We ran ωB97X-D3(BJ) on the transition state of the gas-phase reaction HfCpCl3 + cyclo[CH2SiH2CH2SiH2] → Hf(CH2SiH2CH2SiH2Cl)CpCl2 (singlet path; second reactant: a molecular model of a carbosilane ring of two Si; surface modeled: a low-k organosilicate) (remark: another of the model's groups binds in the highest saddle, which may lie too low) and found that its bond-breaking Hf···Cl distance is 2.60 Å, its Mayer bond order (MBO) of the Hf–Cl bond being broken is 0.50, its bond-breaking Si···C distance is 2.17 Å, its Mayer bond order (MBO) of the Si–C bond being broken is 0.63, its interatomic distance R(Hf-C) of the incipient bond is 2.51 Å and its Mayer bond index for the forming Hf-C bond is 0.44. We ran ωB97X-D3(BJ) on the gas-phase reaction HfCl4 + Si(CH3)(OSiH3)3 → Hf(CH3)Cl3 + SiCl(OSiH3)3 (second reactant: a molecular model of a methyl; surface modeled: a low-k organosilicate) and found that its Hf–Cl bond distance (reacting bond, first reactant) is 2.31 Å, its Mayer bond order in reactant 1 of the Hf–Cl bond involved in the reaction is 1.17, its Hirshfeld atomic charge on hafnium in reactant 1 is 0.66 e, its r(Si-C) for the reacting bond of reactant 2 is 1.84 Å, its Mayer bond order of the reacting Si-C bond in the second reactant is 1.22 and its q_Hirshfeld(Si) at the reaction site in reactant 2 is 0.57 e. When the transition state of the gas-phase reaction HfCpCl3 + Si(OH)2(OSiH3)2 → Hf(OSi(OH)(OSiH3)2)CpCl2 + HCl (singlet path; second reactant: a molecular model of a geminal silanol; surface modeled: silica) is calculated with ωB97X-D3(BJ), the bond-breaking Hf···Cl distance is 2.83 Å, the Mayer bond order (MBO) of the Hf–Cl bond being broken is 0.43, the bond-breaking H···O distance is 1.46 Å, the Mayer bond order (MBO) of the H–O bond being broken is 0.16, the interatomic distance R(Hf-O) of the incipient bond is 2.04 Å and the Mayer bond index for the forming Hf-O bond is 0.73. When gaseous HfCl(NH2)3 is calculated with PBE0-D3(BJ), the Hf-Cl internuclear separation (center-ligand) is 2.369 Å, the Hf-N internuclear separation (center-ligand) is 2.012 Å, the IAO charge on the central Hf is 1.43 e and the QTAIM charge on the central Hf is 2.50 e. When gaseous HfCl(OH)3 is calculated with PBE0-D3(BJ), the Hf-Cl internuclear separation (center-ligand) is 2.361 Å, the Hf-O internuclear separation (center-ligand) is 1.908 Å, the IAO charge on the central Hf is 1.57 e and the QTAIM charge on the central Hf is 2.66 e. When the exit-channel complex of the gas-phase HfCl4 + Zn(C2H5)2 → Hf(C2H5)Cl3 + Zn(C2H5)Cl ligand exchange (calculated as a singlet) is calculated with ωB97X-D3(BJ), the Hf-Cl bond length (bond that breaks during the reaction) is 2.59 Å, the Mayer bond order (MBO) of the Hf–Cl bond cleaved during the reaction is 0.54, the Zn-C bond length (bond that breaks during the reaction) is 4.44 Å, the Mayer bond order (MBO) of the Zn–C bond cleaved during the reaction is 0.00, the r(Hf–C) for the bond made in the reaction is 2.17 Å and the Mayer bond order of the Hf–C bond formed in the reaction is 1.07. We ran ωB97X-D3(BJ) on the gas-phase reaction HfCl4 + cyclo[OSiH2OSiH2] → Hf(OSiH2OSiH2Cl)Cl3 (second reactant: a molecular model of a siloxane ring of two Si; surface modeled: silica) and found that its Hf–Cl bond distance (reacting bond, first reactant) is 2.31 Å, its Mayer bond order in reactant 1 of the Hf–Cl bond involved in the reaction is 1.17, its Hirshfeld atomic charge on hafnium in reactant 1 is 0.66 e, its r(Si-O) for the reacting bond of reactant 2 is 1.68 Å, its Mayer bond order of the reacting Si-O bond in the second reactant is 1.06 and its q_Hirshfeld(Si) at the reaction site in reactant 2 is 0.5 e. We ran ωB97X-D3(BJ) on gaseous HfCl(OH)3⁺ (doublet, cation of: chlorotrihydroxohafnium) and found that its d(Hf–Cl) is 2.440 Å, its shortest Hf–O bond length (central atom to ligand) is 1.878 Å, its longest Hf–O distance from the central atom to a ligand is 2.012 Å, its smallest chlorine–hafnium–oxygen angle is 66 °, its maximum Cl–Hf–O valence angle is 117 ° and its smallest oxygen–hafnium–oxygen angle is 115 °. We ran ωB97X-D3(BJ) on the pre-reaction complex in the gas-phase reaction of HfCl4 with SiH3NHSiH3 to give Hf(N(SiH3)2)Cl3 and HCl (singlet; second reactant: a molecular model of an imide bridge; surface modeled: silicon nitride) and found that its Hf-Cl bond length (bond that breaks during the reaction) is 2.36 Å, its Mayer bond order (MBO) of the Hf–Cl bond cleaved during the reaction is 1.05, its H-N bond length (bond that breaks during the reaction) is 1.02 Å, its Mayer bond order (MBO) of the H–N bond cleaved during the reaction is 0.88, its r(Hf–N) for the bond made in the reaction is 2.39 Å and its Mayer bond order of the Hf–N bond formed in the reaction is 0.38. When the transition state of the gas-phase ligand exchange HfCl4 + Zn(C2H5)2 → Hf(C2H5)Cl3 + Zn(C2H5)Cl (singlet path) is calculated with ωB97X-D3(BJ), the bond-breaking Hf···Cl distance is 2.40 Å, the Mayer bond order (MBO) of the Hf–Cl bond being broken is 0.94, the bond-breaking Zn···C distance is 2.07 Å, the Mayer bond order (MBO) of the Zn–C bond being broken is 0.62, the interatomic distance R(Hf-C) of the incipient bond is 2.45 Å and the Mayer bond index for the forming Hf-C bond is 0.43. When the gas-phase reaction HfCpCl3 + cyclo[CH2SiH2CH2SiH2] → Hf(CH2SiH2CH2SiH2Cl)CpCl2 (second reactant: a molecular model of a carbosilane ring of two Si; surface modeled: a low-k organosilicate) is calculated with ωB97X-D3(BJ), the Hf–Cl bond distance (reacting bond, first reactant) is 2.35 Å, the Mayer bond order in reactant 1 of the Hf–Cl bond involved in the reaction is 1.10, the Hirshfeld atomic charge on hafnium in reactant 1 is 0.56 e, the r(Si-C) for the reacting bond of reactant 2 is 1.89 Å, the Mayer bond order of the reacting Si-C bond in the second reactant is 1.03 and the q_Hirshfeld(Si) at the reaction site in reactant 2 is 0.34 e. When the silylation channel of the gas-phase HfCl4 + SiH2Cl2 reaction leading to Hf(SiHCl2)Cl3 + HCl is calculated with ωB97X-D3(BJ), the Hf–Cl bond distance (reacting bond, first reactant) is 2.31 Å, the Mayer bond order in reactant 1 of the Hf–Cl bond involved in the reaction is 1.17, the Hirshfeld atomic charge on hafnium in reactant 1 is 0.66 e, the r(H-Si) for the reacting bond of reactant 2 is 1.47 Å and the Mayer bond order of the reacting H-Si bond in the second reactant is 0.94. When gaseous HfCl3(NH2) (name: amidotrichlorohafnium) is calculated with ωB97X-D3(BJ), the distance from central Hf to ligand Cl is 2.334 Å, the d(Hf–N) is 1.997 Å, the smallest chlorine–hafnium–chlorine angle is 109 °, the maximum Cl-Hf-Cl angle is 114 °, the smallest chlorine–hafnium–nitrogen angle is 107 ° and the maximum Cl–Hf–N valence angle is 110 °. We ran ωB97X-D3(BJ) on the gas-phase reaction HfCl4 + Si(O)(OSiH3)2 → Hf(OSiCl(OSiH3)2)Cl3 (second reactant: a molecular model of a silanone, which is an Si=O; surface modeled: silica) and found that its internuclear distance R(Hf-Cl) of the ruptured bond in the reaction product is 4.90 Å, its Hf–Cl Mayer bond order in the product (broken bond) is 0.00, its newly formed Hf–O bond distance in the product is 1.92 Å, its Mayer bond order of the new Hf-O bond in the product is 1.07, its newly formed Si–Cl bond distance in the product is 2.02 Å and its Mayer bond order of the new Si-Cl bond in the product is 1.26. We ran ωB97X-D3(BJ) on the pre-reaction complex of the gas-phase protolysis HfCl4 + H2O2 → Hf(OOH)Cl3 + HCl (calculated as a singlet) and found that its Hf-Cl bond length (bond that breaks during the reaction) is 2.37 Å, its Mayer bond order (MBO) of the Hf–Cl bond cleaved during the reaction is 0.99, its H-O bond length (bond that breaks during the reaction) is 0.98 Å, its Mayer bond order (MBO) of the H–O bond cleaved during the reaction is 0.93, its r(Hf–O) for the bond made in the reaction is 2.36 Å and its Mayer bond order of the Hf–O bond formed in the reaction is 0.32. We ran ωB97X-D3(BJ) on the transition state of the gas-phase insertion HfCl4 + SiF2 → Hf(SiClF2)Cl3 (singlet path, step 1 of 2) and found that its Hf-Cl bond length (bond that breaks during the reaction) is 2.50 Å, its Mayer bond order (MBO) of the Hf–Cl bond cleaved during the reaction is 0.65, its r(Hf–Si) for the bond made in the reaction is 3.27 Å, its Mayer bond order of the Hf–Si bond formed in the reaction is 0.04, its r(Si–Cl) for the bond made in the reaction is 2.45 Å and its Mayer bond order of the Si–Cl bond formed in the reaction is 0.55.